1. beta-HfBaP2O8: SCAN (remark: doubtful) hole mass (harmonic mean over directions) 2.734 m_e
2. C2H6N4Se2 (space group P21/c), at 3 GPa: BEEF-vdW mean electron mass 2.38 m_e
3. TiFe4Si3 (space group P4/mmm), (001) biaxial strain, ε∥ = +2%, ε⊥ = 0: AM05 computed band gap 0.00 eV
4. Po (space group R-3m): r²SCAN (remark: doubtful) density of states within about 0.2 eV of the Fermi level 0.567 states/eV per atom, mean Fermi velocity 16.67 10⁵ m/s
5. Co4V3Si (space group Pmmm): GGA-PBEsol net moment 0.78 μB/atom
6. AlCu2Co2Ir (space group Imm2), at 6 gigapascals: GGA-PBEsol longest distance from Al to its first shell of neighbours 2.681 Å, change in volume -2.918 %
7. Pt4Se (space group P-421c): LAK computed band gap 0.00 eV
8. Co2CdAsP (space group I4mm): GGA-PBEsol volume 14.1 Å³/atom
9. yttrium oxybromide (space group P4/nmm): HSE06+BSE refractive index at 589 nm with excitons 2.101
10. Fe2Co2In (space group R-3m): DFT-LDA bulk modulus 201 GPa
11. VI5 (space group P-1), at 6 gigapascals: rev-vdW-DF2 density of states within about 0.4 eV of the Fermi level 0.707 states/eV per atom, spin polarisation near the Fermi level 40.19 %, largest spin moment on one atom 0.763 μB
12. Ni4Ti (space group R-3m): BEEF-vdW (remark: doubtful) net moment 0.27 μB/atom
13. Sn2PtS6 (space group P-3m1): HSE computed smallest direct gap 2.367 eV
14. InPd2Sr (space group R-3m): SevenNet-l3i5 (machine-learned potential) energy of formation -0.65 eV/atom
15. Sc4Si2N (space group I4/mmm), on the lattice of Sc4Ge2N: GGA-PBEsol computed band gap 0.00 eV
16. PdPt3Sn8 (space group Pm-3m): GGA-PBEsol reflectance at 589 nm 59.29 %, extinction coefficient at 589 nm 3.663, extinction coefficient at 193 nm 2.276
17. NiPd2CoFe4 (space group I4/mmm): SevenNet-l3i5 (machine-learned potential) bulk modulus 155 GPa
18. Li5PSe (space group P4/mmm): DFT-LDA elastic Debye temperature 531.5 K
19. Cu2AuAsSe4 (space group P-42m): AM05 energy of formation 0.13 eV/atom
20. CuMn4V5 (space group P4/mmm), at 9 gigapascals: GGA-PBEsol computed band gap 0.00 eV
21. Bi3Sn2Au6Sb (space group Amm2), under uniaxial strain of -1.6% in the [001] direction: HSE12 density of states within about 0.4 eV of the Fermi level 0.371 states/eV per atom
22. NiFe4Mn5 (space group P4/mmm): PET-OMat-S (machine-learned potential) energy of formation 0.07 eV/atom
23. MoRu3Ni2 (space group Amm2), +2% uniaxial strain along [100], other dimensions held: HISS (remark: doubtful: the k-mesh, or the interpolation on it, may be too coarse) density of states within about 0.2 eV of the Fermi level 0.668 states/eV per atom
24. PuK2Cl6 (space group P-3m1): HLE17 largest spin moment on one atom 4.656 μB